Simulation summary

At the DFT-r2SCAN level, Ag5Au3 (P4/mmm) (on the lattice of Ag5Cu3) shows a near-Fermi-level density of states (DOS, window half-width ≈ 0.2 eV) of 0.253 states/eV per atom. At the DFT-PBEsol level, SrZrSb (I4/mmm, #139) shows a near-Fermi-level density of states (DOS, window half-width ≈ 0.2 eV) of 0.922 states/eV per atom. According to PBEsol+SOC, Au5Al (P4/mmm, #123) has a near-Fermi-level density of states (DOS, window half-width ≈ 0.2 eV) of 0.290 states/eV per atom. At the WC level, ScRhIn5 (P4/mmm, #123) shows a near-Fermi-level density of states (DOS, window half-width ≈ 0.2 eV) of 0.327 states/eV per atom. According to DFT-PBEsol, CaMg2Ag4 (I4/mmm, #139) (on the lattice of BaMg2Ag4) (remark: doubtful) has a near-Fermi-level density of states (DOS, window half-width ≈ 0.2 eV) of 0.354 states/eV per atom. At the DFT-PBEsol level, MoRu (P-3m1, #164) shows a near-Fermi-level density of states (DOS, window half-width ≈ 0.2 eV) of 1.042 states/eV per atom. According to DFT-HSE06, Nb2Au (I4/mcm, #140) has a near-Fermi-level density of states (DOS, window half-width ≈ 0.2 eV) of 0.607 states/eV per atom. At the DFT-r2SCAN level, AuCuIn2Bi4 (P3m1, #156) (+0.5% biaxial strain in the (0001) plane) shows a near-Fermi-level density of states (DOS, window half-width ≈ 0.2 eV) of 0.475 states/eV per atom, an E_strain of 0.228 meV/atom and a ⟨σ_∥⟩ (tension positive) of 0.326 GPa. According to r2SCAN+rVV10, YAgPb (P63/mmc, #194) has a near-Fermi-level density of states (DOS, window half-width ≈ 0.2 eV) of 0.396 states/eV per atom. At the DFT-r2SCAN level, Ta3Rh5 (Cmmm, #65) (-2.4% biaxial strain in the (010) plane) shows a near-Fermi-level density of states (DOS, window half-width ≈ 0.2 eV) of 0.691 states/eV per atom and a ⟨σ_∥⟩ (tension positive) of -10.22 GPa. According to DFT-r2SCAN, V8Ag (I4/mmm, #139) has a near-Fermi-level density of states (DOS, window half-width ≈ 0.2 eV) of 1.031 states/eV per atom. According to DFT-r2SCAN, SrIrGaO6 (P312, #149) (remark: doubtful: the average over energy may be far from the value at the Fermi level itself, and can even change the other way) has a near-Fermi-level density of states (DOS, window half-width ≈ 0.2 eV) of 0.702 states/eV per atom.